Computed values

At the a relaxation time of 10 fs in r²SCAN with spin-orbit coupling level, BaPdTe in No. 187 shows an n-type PF_max (600 K, τ = 10 fs) of 47.8 μW/(cm K²) and a maximum p-type power factor at 600 K (τ = 10 fs) of 12.7 μW/(cm K²).
According to a relaxation time of 10 fs in PBEsol, Ag3As2Cs3 in No. 166 (temperature: 600, doping: 19) has an n-type PF_max (600 K, τ = 10 fs) of 43.2 μW/(cm K²) and a maximum p-type power factor at 600 K (τ = 10 fs) of 28.8 μW/(cm K²).
At the a relaxation time of 10 fs in r²SCAN with spin-orbit coupling level, HfNiS2 in No. 156 (temperature: 600, doping: 21) shows an n-type PF_max (600 K, τ = 10 fs) of 72.8 μW/(cm K²) and a maximum p-type power factor at 600 K (τ = 10 fs) of 11.8 μW/(cm K²).
According to a relaxation time of 10 fs in r²SCAN with spin-orbit coupling, sulvanite-type copper tantalum selenide (temperature: 600, doping: 20) has an n-type PF_max (600 K, τ = 10 fs) of 30.8 μW/(cm K²) and a maximum p-type power factor at 600 K (τ = 10 fs) of 36.4 μW/(cm K²).